First-principles data

Q: What does r2SCAN+U give for Ba2BiCu4O8 in Cmmm?
A: The nearest neighbours (Cu–O) is 1.82 Å, the nearest neighbours (Bi–O) is 2.48 Å and the nearest neighbours (Ba–O) is 2.77 Å.

Q: What does DFT (r2SCAN) give for the barium gallium titanium oxide Ba₃Ga₂TiO₈ in P3̄m1?
A: The volume is 15 Å³/atom.

Q: What does r2SCAN+rVV10 give for C₇H₁₄BiNO₂S₂ in P2₁?
A: The shear modulus is 6.7 GPa, the Young's modulus is 17.2 GPa, the Poisson ratio is 0.29, the density is 2.55 g/cm³, the hydrostatic bulk modulus is 13.2 GPa and the universal anisotropy index is 0.90.

Q: What does hybrid DFT (HSE06) give for the potassium manganese zirconium telluride K₂MnZr₂Te₆ in C2/m?
A: The computed least direct gap is 0.93 eV and the computed band gap with spin-orbit coupling is 0.63 eV.

Q: What does r2SCAN+rVV10 give for C₉H₄N₂O₄Pb in P2₁/c?
A: The energy above hull is 168 meV/atom, the cohesive energy is 5.59 eV/atom, the density is 3.36 g/cm³ and the formation energy with spin-orbit coupling is -0.427 eV/atom.

Q: What does r2SCAN+rVV10 give for C₁₂H₁₃N₇O₃ in P1̄?
A: The mean Bader charge (C) is 0.86 e, the mean Bader charge (H) is 0.19 e, the mean Bader charge (O) is -1.25 e and the mean Bader charge (N) is -1.30 e.

Q: What does DFT (r2SCAN) give for the 193Ir Mössbauer spectrum of Rh2Ir in P-3m1?
A: The isomer shift against Ir metal (Ir) is 0.46 mm/s.

Q: What does DFT (r2SCAN) give for LaGd₂Mg₃Ir₂Pt in Amm2?
A: The electrons per atom (filled shells, Gd 4f) is 7.1, the band centre from the Fermi level (filled shells, Gd 4f) is -5.26 eV, the electrons per atom (filled shells, Ir 5d) is 8.3, the band centre from the Fermi level (filled shells, Ir 5d) is -2.41 eV, the electrons per atom (filled shells, Pt 5d) is 9.3 and the band centre from the Fermi level (filled shells, Pt 5d) is -3.53 eV.

Task: estimate the DFT (r2SCAN) result for the calcium americium vanadium oxide CaAmV₂O₈ in I4̄m2.
Answer: nearest neighbours (V–O) 1.71 Å, nearest neighbours (Am–O) 2.30 Å and nearest neighbours (Ca–O) 2.35 Å

Task: estimate the DFT (r2SCAN) result for LaY2Mg3Ir2Pd in Amm2.
Answer: shear modulus 32.0 GPa, Young's modulus 85.4 GPa, Poisson ratio 0.33, density 7.58 g/cm³, hydrostatic bulk modulus 86.0 GPa and universal anisotropy index 0.39

Task: estimate the DFT (r2SCAN) result for V6RhCu in Pm-3.
Answer: permittivity at 633 nm (ε1) -11 and permittivity at 633 nm (ε2) 36

Q: What does DFT (r2SCAN) give for Sr2Pd4Sb3As in P-4m2?
A: The quadrupole coupling size (As) is 93.2 MHz and the highest NQR line (As) is 46.6 MHz.